Task: estimate the hybrid DFT (HSE06) result for HgAl2O4 (space group Fd-3m).
Answer: calculated least direct gap 2.95 eV, calculated band gap with spin-orbit coupling 2.86 eV, density 7.03 g/cm³ and energy above competing phases 92 meV/atom

Task: estimate the r2SCAN+rVV10 result for Fr<sub>2</sub>SnBi<sub>2</sub> (space group Cccm, No. 66).
Answer: volume 47.1 Å³/atom

Q: What does DFT (r2SCAN) give for Ca<sub>3</sub>In<sub>2</sub>N<sub>4</sub> (space group C2/c, No. 15) (remark: without LO-TO splitting)?
A: The top optical phonon is 629 cm-1.

Task: estimate the HSE06+D3 result for Sn<sub>2</sub>SeS (space group Pmn2<sub>1</sub>, No. 31).
Answer: calculated band gap 0.82 eV

Task: estimate the r2SCAN, of the electrons alone, at long wavelengths result for KCuThTe<sub>3</sub> (space group Cmcm, No. 63).
Answer: birefringence 0.576

Task: estimate the a calculation of effective masses (r2SCAN on HSE06's structure, without spin-orbit coupling) result for Mg<sub>2</sub>AsN<sub>3</sub> (space group Cmc2<sub>1</sub>, No. 36).
Answer: hole mass in the lightest direction 0.86 mₑ, hole mass in the heaviest direction 3.09 mₑ, holes' distance to the next band at their edge 0.00 eV, least vertical distance from the electrons' band to the next, near its edge, in r2SCAN 1.69 eV and holes' least distance to the next band, among the states near their edge 0.00 eV

Task: estimate the DFT (r2SCAN) result for SrCaSn6 (space group Fm-3m).
Answer: net moment 0.00 μB/atom

Q: What does r2SCAN+rVV10 give for Ag<sub>2</sub>PbMgSe<sub>4</sub> (space group I-4, No. 82)?
A: The net moment is 0.00 μB/atom.

Task: estimate the DFT (r2SCAN) result for Ca<sub>2</sub>IrH<sub>5</sub> (space group I4mm, No. 107).
Answer: hydrostatic piezoelectric coefficient 1.1 pC/N, least principal strain coefficient in a field along the polar axis -0.6 pC/N, largest piezoelectric shear coefficient 2.6 pC/N and largest coupling of a shear thickness vibration 0.2 %

Task: estimate the DFT (r2SCAN) result for CsLa(CN<sub>2</sub>)<sub>2</sub> (space group R-3m, No. 166).
Answer: net moment 0.00 μB/atom

Task: estimate the r2SCAN with spin-orbit coupling result for Na<sub>3</sub>Li<sub>2</sub>Ir<sub>3</sub>N<sub>3</sub> (space group P-62m, No. 189).
Answer: mean spin splitting at the Fermi level in r2SCAN 49 meV

Task: estimate the r2SCAN+rVV10 result for YAlTe (space group P4/nmm, No. 129).
Answer: volume 26.2 Å³/atom